formula, theory, remark, log10 of the forward rate constant in s⁻¹ at 200 °C, log10 of the forward rate constant in s⁻¹ at 300 °C, log10 of the forward rate constant in s⁻¹ at 400 °C, "log10 kb (s⁻¹ per site, unit coverages) at 300 °C"
decomposition of adsorbed CH3C(C)(CH3)NH2 to adsorbed CH3C(C)CH3 and adsorbed NH2 on the W(110) surface, harmonic transition-state theory on r2SCAN+rVV10//rev-vdW-DF2, the same calculation in rev-vdW-DF2 missed its lab check on barriers, 5.4, 6.9, 7.9, 0.2